Calculated properties

| compound | symmetry | functional | effective mass of electrons [m0] |
|---|---|---|---|
| Li3TeI | P21/m, no. 11 | r2SCAN+rVV10 | 0.45 |
| FrCaBiCl6 | P312, no. 149 | r2SCAN+rVV10 | 1.50 |
| C6H20N2S6 | P2/c, no. 13 | r2SCAN+rVV10 | 2.40 |
| C19H13ClO | Pc, no. 7 | r2SCAN+rVV10 | 8.30 |
| Ba2NpO3N | Immm, no. 71 | r2SCAN | 5.90 |
| Cs2TaI4Br2 | C2/m, no. 12 | r2SCAN+rVV10 | 1.60 |
| Na3CaEu2BiSb2 | Amm2, no. 38 | r2SCAN+rVV10 | 0.26 |
| Li3Ce3HfS8 | R-3m, no. 166 | r2SCAN | 0.75 |
| TmCoO3 | Pnma | r2SCAN+U | 1.50 |
| LuP3O9 | Cc, no. 9 | r2SCAN | 0.54 |
| BaSrZnO3 | Cmcm, no. 63 | r2SCAN | 0.43 |
| KNa3FeH6 | R-3m, no. 166 | r2SCAN | 0.49 |
| YScTeO6 | P-31c, no. 163 | r2SCAN | 1.50 |
| Ca8P5Br | I-4, no. 82 | r2SCAN | 1.60 |
| CsAgInBr6 | C2, no. 5 | r2SCAN+rVV10 | 17.00 |
| SiTeI | C2/m, no. 12 | r2SCAN+rVV10 | 0.24 |
| Tl2MoCl2F4 | C2/m | r2SCAN+U | 20.00 |
| SbB2O4F | P32, no. 145 | r2SCAN | 2.70 |
| La2Th2S7 | Imm2, no. 44 | r2SCAN | 0.61 |
| C14H18Cl2N2S2 | P21/c, no. 14 | r2SCAN+rVV10 | 3.10 |
| MgAl2TeSe3 | P1 | r2SCAN+rVV10 | 0.39 |
| Rb3LiNp3S8 | R-3m, no. 166 | r2SCAN+rVV10 | 6.10 |
| BaY2Se4 | Cmcm | r2SCAN+rVV10 | 0.48 |
| Ca5Te4S | Immm | r2SCAN+rVV10 | 0.42 |
| RbSrCdBr5 | C2/c, no. 15 | r2SCAN+rVV10 | 0.45 |
| Na2CdPuSe4 | P2/m | r2SCAN+rVV10 | 8.10 |
| SrUTaO6 | P-31c, no. 163 | r2SCAN+U | 11.00 |
| BiPSe4 | C2/c | r2SCAN+rVV10 | 0.50 |
| Pb2Pa2O7 | Cmmm, no. 65 | r2SCAN | 1.60 |
| Al11O15N | P1, no. 1 | r2SCAN | 0.40 |
| KCrHfS4 | Pm, no. 6 | r2SCAN | 0.98 |
| MnGa2Br6Cl2 | C2/m, no. 12 | r2SCAN+U+rVV10 | 0.54 |